DFT results

compound & case & functional & remark & result \\
\hline
amorphous SiO2 with 4.1 OH per nm² & reaction O-H* + O-Si(nPr)Cl2* → (O)2Si(nPr)Cl* + HCl (later ligand exchange; following O-H* + Si(nPr)Cl3 → O-Si(nPr)Cl2* + HCl; the grafted Si is bonded to one O of the surface), 1.45 nm² cell & HSE06-D3(BJ)//r2SCAN+rVV10 & not checked against measurements; one patch of a glass that a learned potential made & reaction energy ΔEr to the isolated products 0.67 eV; energy change of reaction up to the adsorbed products 0.35 eV; desorption energy of the gas-phase product 0.32 eV \\
MoO* → Mo* + O* on Si-terminated Mo3Si(110) & - & RPBE//rev-vdW-DF2 & this method puts whole depositions too far uphill & reaction energy E_rxn, non-interacting separate adsorbates 0.72 eV \\
RhH(PF3)* fragmentation step giving RhH* + PF3* on an Rh(111) slab & - & RPBE//rev-vdW-DF2 & this method puts whole depositions too far uphill; a ligand is bound by another atom than usual & reaction energy E_rxn, non-interacting separate adsorbates -0.06 eV \\
CH2CNC* fragmentation step giving CH2C* + CN* on an Ru(0001) slab & - & optB88-vdW//rev-vdW-DF2 & not checked against measurements & reaction energy E_rxn, non-interacting separate adsorbates -0.78 eV \\